First-principles data

formula & space group & system & theory & remark & result \\
\hline
reaction Al(CH3)2(Cp)* → Al(CH3)2* + (Cp)* on Al-terminated Al3Ta(110) & - & - & rev-vdW-DF2 & this method missed its lab check; the barrier may be far too high, as the path may not begin at the reactant's lowest pose & reaction barrier measured from the adsorbed reactant 0.39 eV; E_TS − E(gas-phase reactant) -1.14 eV \\
an O vacancy in amorphous In-Ga-Zn oxide (In:Ga:Zn = 2:3:1) & - & 174-atom sample no. 2, Fermi level at the conduction band minimum, against ½O2 & DFT (r2SCAN) & a learned potential made the glass; not checked against measurements & formation energy at the most stable site in charge state +2 1.66 eV; formation energy at the most stable site in charge state 0 2.62 eV \\
ferroelectric lithium niobate & - & Zn interstitial defect (Zn_i) & hybrid DFT (HSE06) & a lower state may be missing; a further charge may be stable; this method missed its lab check & lower limit of the stable charge states 0.00 e \\
reaction Al(N(CH3)2)2* → Al(N(CH3)2)* + N(CH3)2* on Al-terminated θ-CuAl2(001) precovered with 13.7 O per nm² & - & 1.46 nm² surface supercell & optB88-vdW//rev-vdW-DF2 & the same calculation in rev-vdW-DF2 missed its lab check on clean surfaces' barriers; the layer has a lower arrangement that the search missed; the saddle has no imaginary mode on a rigid slab; the surface itself rearranges; the layer rearranges into a lower form than its reference; may include a further rebuilding of the surface & transition-state destabilization relative to the clean surface, both energies referenced to the gas (positive = less stable) -1.65 eV \\
amorphous SiO2 with 4.1 OH/nm² & - & band of the wag of SiH2 bonded to I and O (one mode per cell) at the reacting site after the step O-H* + SiH2I2 → O-SiH2I* + HI, 1.5 nm² supercell & r2SCAN+rVV10 & such values missed their lab check in r2SCAN+rVV10; one small patch, and a learned potential made the glass; the product may have lower forms & wave number (harmonic) 868 1/cm \\
dissociative electron attachment to gas-phase PFBr yielding Br⁻ and PF & - & - & r2SCAN-D4//ωB97X-D3(BJ) & not checked against measurements & thermochemical reaction threshold ΔE(0 K) -0.35 eV \\
NaGe6As6 & C2/m & r²SCAN geometry, b < c < a setting & PBEsol + Boltzmann transport with a constant mean free path & not checked against measurements & three-axis average of the transverse orbital MR at a field-mean free path product of 100 T nm 2.2 %; three-axis average of the transverse orbital MR at a field-mean free path product of 1000 T nm 62 %; longitudinal orbital MR (three-axis average, field × mean free path = 100 T nm) 1.1 %; longitudinal orbital MR (three-axis average, field × mean free path = 1000 T nm) 24 % \\
monoclinic HfO2 & P21/c & Ca on Hf's site, net spin 1 μB at charge -1 and 0 μB at charge -2 & DFT (r2SCAN) & one charge is never the lowest (negative U); the host also self-traps holes; from an extrapolated curve; such barriers missed their lab check, and real ones can be far lower & classical barrier to hole trapping by the defect in charge state -2, from configuration-coordinate curves 0.00 eV; Marcus barrier height for hole trapping at the defect with charge -2 0.00 eV \\
rutile TiO2 with 2 Ga for Ti and 1 O vacancy in 8 formula units & - & lowest arrangement found, (110) film clamped to the lattice of SnO2, space group P1, the ideal rutile cell's axes a ≤ b, single domain at 0 K and fixed strain & r2SCAN+rVV10 with PBEsol's Born charges and ε∞ & this method missed its lab check; for one orientation of the dopants; the cell is polar, so this may be a frozen ferroelectric's response; undoped rutile TiO2 comes out much too soft & lowest principal value of the static dielectric constant κ 32.9; middle eigenvalue of the static dielectric tensor 38.1; highest principal value of the static permittivity tensor 42.3 \\
extra Ca atom in organosilicate glass (SiCOH) with CH2 as a quarter of its bridges & - & charge q = +2, average of all cells & PBEsol on r2SCAN geometries & not checked against measurements; the glass is a bond-switching model & energy barrier to migrate 10 Å from the most stable site 1.49 eV \\
amorphous Si2N2O functionalized with NH2 at 1.7/nm², OH at 3.4/nm² and NH at 3.4/nm² & - & reaction N-H* + Si2H6 → N-SiH2(SiH3)* + H2, 1.18 nm² surface unit cell & rev-vdW-DF2//r2SCAN+rVV10 & not checked against measurements; its edge-sharing tetrahedra may be unusually reactive; one patch of a glass that a learned potential made; the slab has a lower form & energy of the adsorbed products relative to the separated reactants -0.39 eV; ΔE_r for non-interacting reactants going to non-interacting products -0.41 eV \\
RhCp(CO)2 adsorbed on Rh(111) precovered with 1.3 (Cp) per nm² & - & 1.57 nm² surface supercell & RPBE//rev-vdW-DF2 & the same calculation in rev-vdW-DF2 missed its lab check on clean surfaces; it may split as it lands & adsorption energy E_ads (negative = bound) -1.32 eV \\
zinc-blende SiGe & F-43m & Cu on Si's site, an ordered alloy, charge 0, spin 1/2, about Cs symmetry, nucleus: Ge with 4 Si at 2.40 to 2.41 Å, 3.95 Å from the atom with the most spin & hybrid DFT (HSE06) & not the lowest state that a search found; not HSE06's ground state; probably depends on the cell's size; a mean over unlike nuclei or directions; sensitive to the k-mesh & atomic spin population (Voronoi partitioning) 0.032 electrons; s-orbital spin population in the atom's PAW sphere 0.002 electrons; p-projected spin magnetization within the atom's PAW sphere 0.019 electrons; N_d↑ − N_d↓ in the atom's PAW sphere 0.001 electrons \\
Re on Se's site in free-standing monolayer 2H-WSe2 & - & - & hybrid DFT (HSE06) & a hybrid suits the metal reservoir poorly; not checked against measurements & formation energy when neutral (from hcp Re and solid Se) 5.74 eV \\
non-crystalline InGaZnO4 formed by cooling at 270 kelvin per picosecond & - & O atom (neighbours Zn at 1.91 Å (which has 4 O), In at 2.11 Å (5 O), In at 2.15 Å (3 O); 3.48 Å from the defect) at an O vacancy holding one H (charge -1; as H on metal; the missing O was bonded to 2 In and 1 Ga; nearest metals Zn at 1.7 Å, In at 2.0 Å, In at 2.5 Å, Zn at 3.0 Å and Ga at 3.5 Å) & HSE06 on r2SCAN geometries & such values missed their lab check; a learned potential made the glass; it may ionize in a larger cell; metals trap two of the electrons, and in HSE06 such forms are almost never as stable as charge +1 & ¹⁷O NMR quadrupolar coupling parameter C_Q 5.39 MHz; quadrupole asymmetry parameter η 0.44 \\
SrTiO3-based perovskite alloy with 2 La on the Sr sublattice and 2 Ga on the Ti sublattice per 8 formula units & - & one quasi-random cell, stress-free, space group Amm2 & r2SCAN+rVV10 & not checked against measurements; its symmetry isn't settled & average length of the bonds to lanthanum 2.656 angstrom; shortest La bond length 2.465 angstrom; effective number of nearest neighbors around La 10.7; largest deviation of La from its ideal lattice site 0.12 angstrom; average length of the bonds to strontium 2.726 angstrom; shortest Sr bond length 2.550 angstrom \\